Crystal; Space group; Functional; Energy of formation [eV/atom]
FePSe; P21/c; DFT-r2SCAN; -0.39